The reaction SiH(NMe2)3 → Si(NMe2)3* + H* (SiH(NMe2)3 = tris(dimethylamino)silane) at a full inhibitor layer of butanethiol (bound by BuSH → C4H9S* + ½ H2; 6.1 per nm²) on clean (110) facet of W (1.48 nm² cell, gas at 10 Pa) was studied in transition-state theory on rev-vdW-DF2//r2SCAN+rVV10 (remark: not checked against measurements; from a constrained structure, not a true saddle; the final products' energy is unknown; the inhibitors move aside, over an unknown barrier; with estimated vibrations), where its log10 of the net turnover frequency in s⁻¹ at 150 °C, neglecting competing reactions equals -96.2, its log10 of the net turnover frequency in s⁻¹ at 250 °C, neglecting competing reactions equals -78.6 and its log10 of the net turnover frequency in s⁻¹ at 350 °C, neglecting competing reactions equals -66.6.
Within transition-state theory on optB88-vdW//r2SCAN+rVV10, the reaction HfCp(NMe2)3 → Hf(C5H5)(NMe2)2* + NMe2* (HfCp(NMe2)3 = (cyclopentadienyl)tris(dimethylamido)hafnium) at a full inhibitor layer of octylphosphonic acid (bound by OctPO3H2 → PC8H18O3* + ½ H2; 5.7 per nm²) on clean (0001) facet of Ru (1.57 nm² cell, gas at 10 Pa) (remark: not checked against measurements; a surface atom is drawn up, over an unknown barrier; from a constrained structure, not a true saddle; the final products' energy is unknown; with estimated vibrations) is found to have a log10 of the net turnover frequency in s⁻¹ at 150 °C, neglecting competing reactions of -118.4, a log10 of the net turnover frequency in s⁻¹ at 250 °C, neglecting competing reactions of -97.1 and a log10 of the net turnover frequency in s⁻¹ at 350 °C, neglecting competing reactions of -82.6.
The reaction [C6H5O]* + HfCl4 → Cl* + [C6H5O]HfCl3 at a full inhibitor layer of phenol (bound by phenol + OH* → C6H5O* + H2O; 4.1 per nm²) on amorphous SiO2 with 4.1 OH/nm² (1.45 nm² cell, gas at 10 Pa) was studied in transition-state theory on optB88-vdW//r2SCAN+rVV10 (remark: not checked against measurements; one patch of a glass that a learned potential made; the slab has a lower form; with estimated vibrations), where its log10 of the net turnover frequency in s⁻¹ at 150 °C, neglecting competing reactions equals -22.1, its log10 of the net turnover frequency in s⁻¹ at 250 °C, neglecting competing reactions equals -18.1 and its log10 of the net turnover frequency in s⁻¹ at 350 °C, neglecting competing reactions equals -15.3.
Within transition-state theory on ωB97M-V//r2SCAN+rVV10, the reaction C4H9S* → C4H8 + S* + H* at a full inhibitor layer of butanethiol (bound by BuSH + F* → C4H9S* + HF; 4.2 per nm²) on fluorine-functionalized amorphous HfO2 at a coverage of 6.7 F/nm² (1.19 nm² cell) (remark: r2SCAN+rVV10 missed its lab check on layers' densities and losses; one patch of a glass that a learned potential made; the loss may only thin the layer; the slab has a lower form) is found to have a log10 of the net turnover frequency in s⁻¹ at 150 °C, neglecting competing reactions of -17.3, a log10 of the net turnover frequency in s⁻¹ at 250 °C, neglecting competing reactions of -11.5, a log10 of the net turnover frequency in s⁻¹ at 350 °C, neglecting competing reactions of -7.5 and a log10 of the net turnover frequency in s⁻¹ at 450 °C, neglecting competing reactions of -4.6.